## Rh(001) deposited on rutile-type ZnF2(100)
r²SCAN+rVV10 results
remark: this method failed a lab check: a work of adhesion's change between two substrates
work of separation (WoS): 0.860 J/m^2
Wad (capped at 2γ_metal): 0.861 J/m^2
contact angle: 136 deg

## BaWO4(001)/GaP(110) heterojunction
r²SCAN+rVV10 with HSE06 band edges results
valence-band edge of the film above that of the substrate: -3.90 eV
conduction-band edge of the film above that of the substrate: 0.104 eV

## film of NaBr(100) on PtS(112), fit 2
r²SCAN+rVV10 results
work of interfacial separation: 0.514 J/m^2
d_min (film–substrate): 2.64 Å
interface dipole potential step ΔV: -1.24 eV

## ZnxCd1−xSe (x = 0.4375)/Zn0.125Mg0.875Se0.75Te0.25 heterostructure (substrate: InP(001))
HSE06 + spin-orbit coupling results
conduction-band edge of the second layer above that of the first layer: 0.899 eV
valence-band edge of the first layer above that of the second layer: 0.131 eV
calculated band gap Eg of the first layer: 1.68 eV
calculated band gap Eg of the second layer: 2.71 eV

## La0.8Sc0.2O1.5/4H-SiC interface
r²SCAN with hybrid band edges results
remark: a learned potential made the glass; this method failed a lab check: barrier for electrons
conduction band offset (CBO, the insulator minus the semiconductor): 0.278 eV

## InxAl1−xAs (x = 0.5)/InxAl1−xAs (x = 0.1875) heterostructure (substrate: In0.625Al0.375As(001))
HSE06 + spin-orbit coupling results
conduction-band edge of the second layer above that of the first layer: 0.276 eV
valence-band edge of the first layer above that of the second layer: 0.0553 eV
calculated band gap Eg of the first layer: 1.35 eV
calculated band gap Eg of the second layer: 1.68 eV

## Si2Y2O7/GaN interface
r²SCAN with hybrid band edges results
remark: a learned potential made the glass
valence band offset (VBO, barrier for holes from the semiconductor into the insulator): 1.53 eV

## LiBr(100)/IrP3(110) heterojunction, fit 2
r²SCAN+rVV10 with HSE06 band edges results
valence-band edge of the film above that of the substrate: -3.57 eV
conduction-band edge of the film above that of the substrate: 1.86 eV

## InxAl1−xP (x = 0.625)/ZnSe1−xTex (x = 0.125) heterostructure (substrate: GaAs(110))
HSE06 + spin-orbit coupling results
remark: this method failed a lab check: barrier for electrons
conduction-band edge of the second layer above that of the first layer: -0.101 eV

## β-zirconium monosilicide in Cmcm, No. 63, partner: GaN(10-10)
PBEsol with HSE06's edges results
ΦBn on GaN(10−10) (PBEsol, HSE06 band edges): 1.08 eV
hole Schottky barrier ΦBp at the interface with GaN(10−10) from PBEsol using HSE06 band edges: 2.12 eV

## film of MgF2(100) on cubic HfO2(110), fit 2
r²SCAN+rVV10 results
work of interfacial separation: 1.33 J/m^2
d_min (film–substrate): 1.91 Å
interface dipole potential step ΔV: 1.92 eV

## film of PtAl(100) on ZrN(100)
r²SCAN+rVV10 results
work of interfacial separation: 1.98 J/m^2
d_min (film–substrate): 2.24 Å
CPD: 2.40 eV

## film of Fe(100) on BaZrO3(100)
r²SCAN+rVV10 results
d_min (film–substrate): 1.98 Å
interface dipole potential step ΔV: 0.550 eV

## AgCl(100)/RuS2(100) heterojunction
r²SCAN+rVV10 with HSE06 band edges results
valence-band edge of the film above that of the substrate: -0.887 eV
conduction-band edge of the film above that of the substrate: -0.277 eV

## NH4NaLi2Lu3Be2F17 in R3, No. 146
DFT-r2SCAN results
mean atomic volume: 11 Å^3/atom

## CdIn3GeN5 in P2_1, No. 4
an estimate of the branch point (r²SCAN) results
branch-point energy relative to the valence band maximum: 1.42 eV

## Rh(001) deposited on orthorhombic perovskite-type LaGaO3(120)
r²SCAN+rVV10 with HSE06 band edges results
Schottky barrier height for electrons: 2.56 eV

## film of Pt(110) on CaI2(0001)
r²SCAN+rVV10 results
remark: this method failed a lab check: work of separation
work of interfacial separation: 0.612 J/m^2

## VSi2/ZnS(110) Schottky contact
r²SCAN with HSE06 band edges results
remark: this method failed a lab check: a barrier's change between two contacts on one III–V crystal; this method failed a lab check: a barrier's change between two nitrides or other such compounds on Si or Ge
Schottky barrier height for electrons: 1.80 eV
Schottky barrier height for holes: 1.56 eV

## LiGa(100) contact to AlN(10-10)
r²SCAN+rVV10 with HSE06 band edges results
remark: this method failed a lab check: a barrier's change between two metals on one substrate
Schottky barrier height for electrons: 2.72 eV
Schottky barrier height for holes: 2.92 eV

## P-3m1 MgBr2(0001) on F-43m GaP(111)B
r²SCAN+rVV10 with HSE06 band edges results
valence-band edge of the film above that of the substrate: -3.59 eV
conduction-band edge of the film above that of the substrate: -0.342 eV

## Pm-3m BaZrO3(110) on P-4m2 InGaAs2(100) [zincblende (110)]
r²SCAN+rVV10 results
work of interfacial separation: 1.24 J/m^2
d_min (film–substrate): 1.93 Å
interface dipole potential step ΔV: -1.47 eV

## film of CaO2H2(0001) on SrF2(111)
r²SCAN+rVV10 results
work of interfacial separation: 0.412 J/m^2
d_min (film–substrate): 1.69 Å
interface dipole potential step ΔV: -1.14 eV

## film of CaS(100) on InGaAs2(001) [zincblende (100)], fit 2
r²SCAN+rVV10 results
work of interfacial separation: 0.811 J/m^2
d_min (film–substrate): 2.81 Å
interface dipole potential step ΔV: -1.20 eV